Simulation summary

Calculations on indium antimonide ((110) plane strained biaxially by +1.6%) with PBEsol yield a calculated energy band gap of 0.00 eV. Measurements on unstrained InSb (zincblende, F-43m) find a band gap of 0.17 eV (300 K).
Calculations on cubic Mg6MnO8 in Fm-3m, No. 225 (uniaxially strained by -0.5% along [001]) with BEEF-vdW yield a volume per atom of 10.1 Å³ per atom.